{"formula": "BaMgHF3", "sg": "Cmc2_1", "xc": "r2SCAN meta-GGA", "high-frequency dielectric constant ε_∞ (r2SCAN)": 2.54}
{"formula": "tetragonal CsPb2Br5", "xc": "r2SCAN meta-GGA", "high-frequency dielectric constant ε_∞ (r2SCAN)": 4.44}